DFT results

* RaSiH6 (space group R-3m): r2SCAN meta-GGA number of 3p electrons per silicon atom in filled states 2.7, Si 3p-band center vs. VBM (occupied states) -3.80 eV, number of 1s electrons per hydrogen atom in filled states 1.3, H 1s-band center vs. VBM (occupied states) -2.75 eV
* La3Y2ScTe6 (space group C2/m, monoclinic): r2SCAN+rVV10 number of 5s electrons per tellurium atom in filled states 1.6, Te 5s-band center vs. EF (occupied states) -12.59 eV, number of 5p electrons per tellurium atom in filled states 4.5, Te 5p-band center vs. EF (occupied states) -4.32 eV
* La2ScSn (space group P4/mmm, tetragonal): r2SCAN meta-GGA number of 5d electrons per lanthanum atom in filled states 2.5, La 5d-band center vs. EF (occupied states) -1.40 eV, number of 4f electrons per lanthanum atom in filled states 0.2, La 4f-band center vs. EF (occupied states) -0.88 eV, number of 3d electrons per scandium atom in filled states 1.6, Sc 3d-band center vs. EF (occupied states) -0.89 eV
* W3Cr4 (space group I4/mmm, tetragonal): r2SCAN meta-GGA number of 5d electrons per tungsten atom in filled states 4.9, W 5d-band center vs. EF (occupied states) -2.98 eV, number of 3d electrons per chromium atom in filled states 5.1, Cr 3d-band center vs. EF (occupied states) -2.37 eV
* C12H18N4Se2 (space group C2/c, monoclinic): r2SCAN+rVV10 number of 2p electrons per carbon atom in filled states 2.8, C 2p-band center vs. VBM (occupied states) -6.30 eV, number of 1s electrons per hydrogen atom in filled states 0.7, H 1s-band center vs. VBM (occupied states) -6.64 eV, number of 2p electrons per nitrogen atom in filled states 3.0, N 2p-band center vs. VBM (occupied states) -6.85 eV
* Zr4ZnAlC2 (space group P-6m2, hexagonal): r2SCAN meta-GGA number of 2p electrons per carbon atom in filled states 3.3, C 2p-band center vs. EF (occupied states) -3.03 eV
* CuAgIn2 (space group Imm2, orthorhombic): r2SCAN meta-GGA number of 3d electrons per copper atom in filled states 9.7, Cu 3d-band center vs. EF (occupied states) -3.47 eV, number of 4d electrons per silver atom in filled states 9.8, Ag 4d-band center vs. EF (occupied states) -5.12 eV, number of 5s electrons per indium atom in filled states 1.2, In 5s-band center vs. EF (occupied states) -5.78 eV
* Ba2SiTe5 (space group Pnma, orthorhombic): r2SCAN+rVV10 number of 5p electrons per barium atom in filled states 6.0, Ba 5p-band center vs. VBM (occupied states) -14.08 eV, number of 3p electrons per silicon atom in filled states 2.5, number of 5s electrons per tellurium atom in filled states 1.8, Te 5s-band center vs. VBM (occupied states) -11.59 eV, number of 5p electrons per tellurium atom in filled states 4.7
* TbCr6Ge6 (space group Amm2, orthorhombic): r2SCAN meta-GGA number of 5d electrons per terbium atom in filled states 2.4, Tb 5d-band center vs. EF (occupied states) -3.25 eV, number of 3d electrons per chromium atom in filled states 5.1, Cr 3d-band center vs. EF (occupied states) -2.41 eV, number of 4s electrons per germanium atom in filled states 1.4, Ge 4s-band center vs. EF (occupied states) -9.09 eV
* LiTcO4 (space group P-1, triclinic): r2SCAN meta-GGA number of 4d electrons per technetium atom in filled states 4.2, Tc 4d-band center vs. VBM (occupied states) -4.12 eV, number of 2p electrons per oxygen atom in filled states 4.7, O 2p-band center vs. VBM (occupied states) -1.74 eV
* CaPdZnGe2 (space group I-4m2, tetragonal): r2SCAN meta-GGA number of 4p electrons per germanium atom in filled states 3.5, Ge 4p-band center vs. EF (occupied states) -3.07 eV
* BaPd3Rh4O12 (space group Im-3): r2SCAN meta-GGA number of 2p electrons per oxygen atom in filled states 4.9, O 2p-band center vs. EF (occupied states) -4.32 eV
* Tl2PmTbS4 (space group P2/m, monoclinic): r2SCAN+rVV10 number of 6s electrons per thallium atom in filled states 1.9, Tl 6s-band center vs. VBM (occupied states) -4.55 eV, number of 6p electrons per thallium atom in filled states 0.9, number of 5d electrons per promethium atom in filled states 1.8, number of 5d electrons per terbium atom in filled states 1.8, number of 3p electrons per sulfur atom in filled states 4.7
* CsAuSe4 (space group Cmcm): r2SCAN+rVV10 number of 5p electrons per cesium atom in filled states 6.0, Cs 5p-band center vs. VBM (occupied states) -8.52 eV, number of 5d electrons per gold atom in filled states 9.4, Au 5d-band center vs. VBM (occupied states) -4.64 eV, number of 4p electrons per selenium atom in filled states 4.4, Se 4p-band center vs. VBM (occupied states) -3.03 eV
* Rb3TiCl4F2 (space group I4/mmm): r2SCAN+U+rVV10 number of 4p electrons per rubidium atom in filled states 6.0, Rb 4p-band center vs. VBM (occupied states) -10.59 eV, number of 3d electrons per titanium atom in filled states 2.1, Ti 3d-band center vs. VBM (occupied states) -2.69 eV, number of 3p electrons per chlorine atom in filled states 5.7, Cl 3p-band center vs. VBM (occupied states) -2.98 eV
* Sc2SnTe (space group I41/amd, tetragonal): r2SCAN+rVV10 number of 5s electrons per tellurium atom in filled states 1.7, Te 5s-band center vs. EF (occupied states) -12.26 eV, number of 5p electrons per tellurium atom in filled states 4.6, Te 5p-band center vs. EF (occupied states) -3.93 eV
* NaBa3NbO6 (space group R-3c): r2SCAN meta-GGA number of 5p electrons per barium atom in filled states 5.9, Ba 5p-band center vs. VBM (occupied states) -10.54 eV, number of 4d electrons per niobium atom in filled states 2.6, Nb 4d-band center vs. VBM (occupied states) -2.83 eV, number of 2p electrons per oxygen atom in filled states 5.2, O 2p-band center vs. VBM (occupied states) -1.32 eV
* Sc4RhZn2Ga (space group R-3m, rhombohedral): r2SCAN meta-GGA number of 3d electrons per scandium atom in filled states 2.0, Sc 3d-band center vs. EF (occupied states) -1.89 eV, number of 4d electrons per rhodium atom in filled states 8.4, Rh 4d-band center vs. EF (occupied states) -2.76 eV, number of 3d electrons per zinc atom in filled states 9.9, Zn 3d-band center vs. EF (occupied states) -7.41 eV
* Rb2Mg(TeO3)2 (space group R-3m, rhombohedral): r2SCAN meta-GGA number of 2p electrons per oxygen atom in filled states 5.1, O 2p-band center vs. VBM (occupied states) -1.86 eV
* C11H12NO5P (space group P21): r2SCAN+rVV10 number of 2p electrons per carbon atom in filled states 2.7, C 2p-band center vs. VBM (occupied states) -4.74 eV, number of 1s electrons per hydrogen atom in filled states 0.7, H 1s-band center vs. VBM (occupied states) -5.18 eV, number of 3p electrons per phosphorus atom in filled states 1.9, P 3p-band center vs. VBM (occupied states) -2.99 eV
* LaRu2SbN (space group Cmcm, orthorhombic): r2SCAN meta-GGA number of 5s electrons per antimony atom in filled states 1.4, Sb 5s-band center vs. EF (occupied states) -10.64 eV, number of 5p electrons per antimony atom in filled states 3.2, Sb 5p-band center vs. EF (occupied states) -4.31 eV, number of 2p electrons per nitrogen atom in filled states 3.8, N 2p-band center vs. EF (occupied states) -5.82 eV
* FeB4 (space group P63/mmc): r2SCAN meta-GGA number of 3d electrons per iron atom in filled states 6.8, Fe 3d-band center vs. EF (occupied states) -2.83 eV, number of 2p electrons per boron atom in filled states 2.4, B 2p-band center vs. EF (occupied states) -6.59 eV
* C6H24Cl6N3Sb (space group P-1, triclinic): r2SCAN+rVV10 number of 5p electrons per antimony atom in filled states 1.7, Sb 5p-band center vs. VBM (occupied states) -3.38 eV, number of 2p electrons per carbon atom in filled states 3.1, C 2p-band center vs. VBM (occupied states) -4.72 eV, number of 3p electrons per chlorine atom in filled states 5.6, Cl 3p-band center vs. VBM (occupied states) -1.62 eV
* HgCd(SCN)4 (space group I-4): r2SCAN meta-GGA number of 5d electrons per mercury atom in filled states 10, Hg 5d-band center vs. VBM (occupied states) -5.69 eV, number of 4d electrons per cadmium atom in filled states 9.9, Cd 4d-band center vs. VBM (occupied states) -7.11 eV, number of 2p electrons per carbon atom in filled states 2.1, C 2p-band center vs. VBM (occupied states) -3.84 eV
* Ag3GaAl2 (space group Pmmn, orthorhombic): r2SCAN meta-GGA number of 4d electrons per silver atom in filled states 9.8, Ag 4d-band center vs. EF (occupied states) -5.69 eV, number of 4s electrons per gallium atom in filled states 1.3, Ga 4s-band center vs. EF (occupied states) -6.27 eV, number of 4p electrons per gallium atom in filled states 2.4, Ga 4p-band center vs. EF (occupied states) -4.09 eV
* BaZnIrO5 (space group C2/c, monoclinic): r2SCAN meta-GGA number of 5p electrons per barium atom in filled states 5.9, Ba 5p-band center vs. VBM (occupied states) -10.71 eV, number of 3d electrons per zinc atom in filled states 9.9, Zn 3d-band center vs. VBM (occupied states) -5.24 eV, number of 5d electrons per iridium atom in filled states 6.1, Ir 5d-band center vs. VBM (occupied states) -4.99 eV
* CaCrP2O7 (space group P-1, triclinic): r2SCAN+U number of 3d electrons per chromium atom in filled states 4.4, Cr 3d-band center vs. VBM (occupied states) -1.49 eV, number of 3p electrons per phosphorus atom in filled states 1.0, P 3p-band center vs. VBM (occupied states) -7.42 eV, number of 2p electrons per oxygen atom in filled states 4.9, O 2p-band center vs. VBM (occupied states) -5.29 eV
* Zr5TiZn6 (space group Cmmm, orthorhombic): r2SCAN meta-GGA number of 4d electrons per zirconium atom in filled states 3.6, Zr 4d-band center vs. EF (occupied states) -1.75 eV, number of 3d electrons per titanium atom in filled states 3.1, Ti 3d-band center vs. EF (occupied states) -1.31 eV, number of 3d electrons per zinc atom in filled states 9.9, Zn 3d-band center vs. EF (occupied states) -7.31 eV
* CuGaCl4 (space group Pna21, orthorhombic): r2SCAN meta-GGA number of 3d electrons per copper atom in filled states 9.8, Cu 3d-band center vs. VBM (occupied states) -0.37 eV, number of 4s electrons per gallium atom in filled states 0.9, Ga 4s-band center vs. VBM (occupied states) -9.72 eV, number of 4p electrons per gallium atom in filled states 1.5, number of 3p electrons per chlorine atom in filled states 5.4
* Zr4GaSn (space group P4/mcc, tetragonal): r2SCAN meta-GGA number of 4d electrons per zirconium atom in filled states 3.0, Zr 4d-band center vs. EF (occupied states) -1.14 eV, number of 4s electrons per gallium atom in filled states 1.1, Ga 4s-band center vs. EF (occupied states) -6.35 eV, number of 4p electrons per gallium atom in filled states 2.5, Ga 4p-band center vs. EF (occupied states) -1.98 eV
* YNi6Ga6 (space group Immm, orthorhombic): r2SCAN meta-GGA number of 4d electrons per yttrium atom in filled states 2.4, Y 4d-band center vs. EF (occupied states) -3.13 eV, number of 3d electrons per nickel atom in filled states 8.8, Ni 3d-band center vs. EF (occupied states) -2.11 eV, number of 4s electrons per gallium atom in filled states 1.1, Ga 4s-band center vs. EF (occupied states) -6.82 eV
* CsPO2S (space group P21/c, monoclinic): r2SCAN meta-GGA number of 5p electrons per cesium atom in filled states 6.0, Cs 5p-band center vs. VBM (occupied states) -6.72 eV, number of 3p electrons per phosphorus atom in filled states 1.3, P 3p-band center vs. VBM (occupied states) -5.79 eV, number of 2p electrons per oxygen atom in filled states 4.9, O 2p-band center vs. VBM (occupied states) -3.79 eV